Calculated properties

rev-vdW-DF2//r2SCAN+rVV10 run on Mo(110) + 1.2 Cl/nm² (adsorbed on the bare surface), cell area 0.84 nm² (remark: r2SCAN+rVV10 missed its lab check on level shifts) finished: work function = 4.73 eV, change in work function from the unmodified surface = -0.05 eV